Si(100)-(2×1), with one NH2 and one H on each dimer, and every NH2 on the same side of the row, band of the Si-H stretch of SiH bonded to three Si (2 modes per cell) at the reacting site after the step N-H* + MoO2Cl2 → N-MoO2Cl* + HCl, 1.2 nm² cell; r2SCAN+rVV10 (remark: the product may have lower forms); harmonic vibrational frequency of the band's lowest mode: 2152 cm⁻¹; harmonic frequency ω of the band's highest-frequency mode: 2176 cm⁻¹
bare β-Si3N4(0001), band of the rock of CH3 bonded to C (mixed with the rock of CH3 bonded to N; rock of CH2 bonded to C and N; the highest in wavenumber of 4 such; 2 modes per cell) at the reacting site after the step Hf(NEtMe)4 → Hf(NEtMe)3* + NEtMe*, 1.5 nm² cell; r2SCAN+rVV10 (remark: such values missed their lab check in r2SCAN+rVV10; the product may have lower forms); harmonic vibrational frequency of the band's lowest mode: 1214 cm⁻¹; harmonic frequency ω of the band's highest-frequency mode: 1226 cm⁻¹
α-cristobalite SiO2(101) surface with 4.9 NH2/nm², band of the Si-N stretch of NH2 bonded to Si (mixed with the motion of the slab's own bonds; 3 modes per cell) at the reacting site before the step N-H* + Hf(NEtMe)4 → N-Hf(NEtMe)3* + HNEtMe, computational cell 1.6 nm² in area; r2SCAN+rVV10 (remark: such values missed their lab check in r2SCAN+rVV10; one of several forms of this termination); harmonic vibrational frequency of the band's lowest mode: 873 cm⁻¹; harmonic frequency ω of the band's highest-frequency mode: 897 cm⁻¹; harmonic vibrational wavenumber for light polarised along the surface normal: 897 cm⁻¹; band position (harmonic, electric vector parallel to the surface): 873 cm⁻¹
AlN(10-10) fully covered with Al–NH2 and N–H groups (one adsorbate per top-layer Al or N), band of the rock of CH3 bonded to C (mixed with the C-C stretch of CH3 bonded to C; N-C stretch of CH2 bonded to C and N; the 2nd highest in wavenumber of 3 such; 3 modes per cell) at the reacting site after the step N-H* + Hf(NEtMe)4 → N-Hf(NEtMe)3* + HNEtMe, computational cell 0.9 nm² in area; r2SCAN+rVV10 (remark: noisy force constants; the product may have lower forms); harmonic vibrational frequency of the band's lowest mode: 882 cm⁻¹; harmonic frequency ω of the band's highest-frequency mode: 904 cm⁻¹
hydroxylated (-111) surface of monoclinic HfO2 with 2.3 terminal OH/nm² and 2.3 bridging OH/nm², band of the umbrella of CH3 bonded to N (2 modes per cell) at the reacting site after the step O-H* + SiMe2(NMe2)2 → O-SiMe2(NMe2)* + HNMe2, computational cell 1.3 nm² in area; r2SCAN+rVV10 (remark: such values missed their lab check in r2SCAN+rVV10; the product may have lower forms); harmonic vibrational frequency of the band's lowest mode: 1424 cm⁻¹; harmonic frequency ω of the band's highest-frequency mode: 1453 cm⁻¹
otherwise H-covered Ge(110), band of the antisymmetric deformation of GeH3 bonded to Ge (2 modes per cell) at the reacting site after the step GeH4(g) → GeH3* + H* (at two bonded surface atoms (bare Ge and bare Ge)), 1.4 nm² cell; r2SCAN+rVV10 (remark: the product may have lower forms); harmonic vibrational frequency of the band's lowest mode: 871 cm⁻¹; harmonic frequency ω of the band's highest-frequency mode: 875 cm⁻¹
hydroxylated (0001) surface of α-Al2O3 at a bridging OH coverage of 15.3 nm⁻², band of the O-H stretch of hydrogen-bonded OH bonded to two Al (the higher in wavenumber of 2 such; 2 modes per cell) at the reacting site after the step O-H* + O-MoF5* → (O)2MoF4* + HF (earlier: MoF6 binds at O-H and loses F as HF), computational cell 1.4 nm² in area; r2SCAN+rVV10 (remark: such values missed their lab check in r2SCAN+rVV10; the product may have lower forms); harmonic vibrational frequency of the band's lowest mode: 3646 cm⁻¹; harmonic frequency ω of the band's highest-frequency mode: 3664 cm⁻¹
bare Ru(0001) surface, band of the antisymmetric deformation of CH3 bonded to N (mixed with the umbrella of CH3 bonded to N; the higher in wavenumber of 2 such; 2 modes per cell) at the reacting site before the step NMe2* + H* → HNMe2 (earlier: HNMe2 dissociates at a bond to H), computational cell 1.0 nm² in area; r2SCAN+rVV10 (remark: such values missed their lab check in r2SCAN+rVV10); harmonic vibrational frequency of the band's lowest mode: 1471 cm⁻¹; harmonic frequency ω of the band's highest-frequency mode: 1490 cm⁻¹
hydroxylated monoclinic ZrO2(-111) with terminal OH, bridging OH and H2O densities of 2.3, 2.3 and 2.3 nm⁻² respectively, band of the bend of OH bonded to Zr (3 modes per cell), computational cell 1.3 nm² in area; r2SCAN+rVV10 (remark: such values missed their lab check in r2SCAN+rVV10); harmonic vibrational frequency of the band's lowest mode: 680 cm⁻¹; harmonic frequency ω of the band's highest-frequency mode: 688 cm⁻¹
diamond(111) with one C–H bond at each surface C atom, band of the rock of CH3 bonded to Si (mixed with the motion of the slab's own bonds; the higher in wavenumber of 2 such; 3 modes per cell) at the reacting site after the step C-H* + SiMe3(NMe2) → C-SiMe3* + HNMe2, computational cell 0.9 nm² in area; r2SCAN+rVV10 (remark: the product may have lower forms; less sure, as it couples to atoms that were held); harmonic vibrational frequency of the band's lowest mode: 843 cm⁻¹; harmonic frequency ω of the band's highest-frequency mode: 879 cm⁻¹; harmonic vibrational wavenumber for light polarised along the surface normal: 879 cm⁻¹; band position (harmonic, electric vector parallel to the surface): 844 cm⁻¹